DFT results

Within r2SCAN+rVV10, the reaction Al* + 3 F* + 3 SiH4(g) → Al vacancy + AlH3(g) + 3 SiH3F(g) at a top Al atom (originally bonded to 6 F) on alpha-AlF3 (01-12), 6-fold coordinated site (cell area 1.92 nm²) (remark: this method missed its lab check on which materials etch) is found to have an overall reaction energy per atom removed of 7.63 eV.

Within BEEF-vdW on rev-vdW-DF2 geometries, an ordered monolayer of the carboxylic acid C11H5F17O2 (R-COOH → RCOO* + ½ H2, R = 1H,1H,2H,2H-perfluorodecyl) on bare Ir(111) surface (grafting density 3.14 molecules/nm², 2 per simulation cell) (remark: not checked against measurements) is found to have a work function of the uncoated surface of 5.72 eV.

Sc on Ga's site next to a vacancy of Ga in wurtzite GaN (P63mc) (charge 0, spin 3/2, about Cs symmetry, nucleus: Sc with 4 N at 1.99 to 2.11 Å, part of the defect, 4.63 Å from the atom with the most spin) was studied in HSE06 (remark: not checked against measurements; the sign means little, as η is near 1), where its quadrupole coupling eQVzz/h of ⁴⁵Sc equals 13.2 MHz and its field-gradient asymmetry η equals 0.96.

Within RPBE-D3(0) on r2SCAN+rVV10 geometries, one Se atom on free-standing graphene with a divacancy (remark: barely checked against measurements) is found to have a binding energy (at its deepest site, against the free atom, positive if bound) of 3.72 eV.

the homogeneous gas reaction RuOF4 + SiF2 → RuO(SiF3)F3 (bond insertion) was studied in r2SCAN-D4//ωB97X-D3(BJ) (remark: the same calculation in ωB97M-V missed its lab check on transition metals' reaction enthalpies; a species has a lower, rearranged form), where its reaction enthalpy at 298 K equals -351.0 kJ/mol.

the reaction Ru(Me-amd)2(CO)2* → Ru(Me-amd)2(CO)* + CO* on Ru(10-15) precovered with 5.9 CO per nm² (1.69 nm² cell, Me-amd: N,N'-dimethylacetamidinate) was studied in optB88-vdW//rev-vdW-DF2 (remark: the same calculation in rev-vdW-DF2 missed its lab check on clean surfaces' barriers; the saddle has no imaginary mode on a rigid slab), where its activation barrier from the adsorbed reactant equals 0.42 eV and its energy of the transition state less that on the clean surface, both relative to the gas equals 0.54 eV.

Within RPBE//rev-vdW-DF2, the reaction Ni(CH3N(CH3)CH2C(CH3)O)* → Ni* + CH3N(CH3)CH2C(CH3)O* on Ni/Si-terminated NiSi(010) (axes b < a < c) (remark: the barrier may be too low, as DFT didn't follow the whole path) is found to have an activation barrier from the adsorbed reactant of 0.61 eV.

monolayer GaSe-type InTe on a polar α-In2Se3-type Ga2Se3 monolayer (√3×√3 on 2×2 cells, rotated by 30°, the polar layer strained to fit, the polar layer's dipole towards GaSe-type InTe, which lies on its fourfold side) was studied in optB86b-vdW (remark: not checked against measurements; sensitive to the choice of valence shells), where its interlayer binding energy equals 15.30 meV/Å² and its interlayer spacing between the facing atomic planes equals 3.580 Å.

An ordered monolayer of the alkyne C20H38 (R-C≡CH → RCC* + ½ H2, R = octadecyl) on unfunctionalized RuAl(110) (grafting density 3.99 molecules/nm², 1 per simulation cell) was studied in optB88-vdW on rev-vdW-DF2 geometries (remark: this kind of calculation missed its lab check; r2SCAN+rVV10's magnetism here may be an artefact; such changes were mostly too negative; noisy by about 0.05 eV), where its change in work function on coating equals -0.69 eV.

An In atom (bonded to 4 O; 3.90 Å from the defect) at an O vacancy holding two H (charge 0; as two H on metals; the missing O was bonded to 3 In; nearest metals In at 1.9 Å, In at 2.3 Å, In at 2.4 Å, Zn at 3.2 Å and Zn at 3.3 Å) in indium zinc oxide (amorphous, 1 In per 1 Zn) was studied in r2SCAN (remark: not checked against measurements; a learned potential made the glass; includes a lasting rearrangement of the glass; with the core hole its sign may differ), where its initial-state In 1s binding-energy shift (relative to its element's mean in the defect-free film) equals 0.32 eV and its initial-state In 1s binding-energy shift (relative to the same atom without the defect) equals -0.16 eV.

Within r2SCAN on HSE06 geometries, a N–N defect pair (N_i–N_i) in 2H-AlN (charge -1, spin 1/2, about C1 symmetry, nucleus: N with 4 Al at 1.84 to 2.00 Å, 2.32 Å from the atom with the most spin) is found to have a quadrupole coupling eQVzz/h of ¹⁴N of 0.58 MHz and a net spin on the atom (in its Voronoi cell) of 0.106 electrons.

Within ωB97M-V/C-PCM//B3LYP-D4, the aqueous cleavage of the Si-Si bond of Si(OH)-Si across the dimer of a nine-atom cage cut from Si(100) and capped with H (a cluster model of silicon) by F⁻ (extra explicit waters: 3, etchant: 1 M, mechanism: associative) (remark: this method missed its lab check; the change with temperature is unreliable) is found to have a log10 of the Eyring rate per bond in s⁻¹ (80 °C, 1 mol/L of etchant) of 6.5.

Within HSE06, interstitial S in alpha-quartz GeO2 (P3121) (in the lowest form on its migration path) (remark: a rival form or path lies close; not checked against measurements) is found to have a lowest principal value of the elastic dipole (positive if it expands the crystal) (charge +2, Fermi level at the valence band top) of -0.4 eV, a middle principal value of the elastic dipole (positive if it expands the crystal) (charge +2, Fermi level at the valence band top) of 2.9 eV and a highest principal value of the elastic dipole (positive if it expands the crystal) (charge +2, Fermi level at the valence band top) of 11.2 eV.

An ordered monolayer of the amine C6H7N (R-NH2 → RNH2*, R = phenyl) on bare Al(111) surface (grafting density 4.15 molecules/nm², 2 per simulation cell) was studied in rev-vdW-DF2 (remark: not checked against measurements), where its work function of the uncoated surface equals 4.23 eV.

A W substitutional on Ga (W_Ga) in zinc blende GaP (F-43m, no. 216) (charge -1, atom: P with 1 W at 2.33 Å and 3 Ga at 2.36 Å, 2.3 Å from the defect) was studied in r2SCAN, where its Bader charge of P (ground state) equals -0.80 e and its change in the Bader charge of P (from the perfect crystal) equals 0.00 e.

Within PBEsol on HSE06 geometries, a Mn substitutional on Sn (Mn_Sn) in rutile SnO2 (charge 0, spin 3/2, about D2h symmetry, nucleus: O with 1 Mn at 1.94 Å and 2 Sn at 2.08 to 2.09 Å, 1.94 Å from the atom with the most spin, mean of 4 alike) is found to have an isotropic ¹⁷O hyperfine coupling a of 0.19 MHz, an axial ¹⁷O hyperfine coupling b (A∥ = a + 2b) of 2.84 MHz, a quadrupole coupling eQVzz/h of ¹⁷O of 6.63 MHz and a net spin on the atom (in its Voronoi cell) of 0.031 electrons.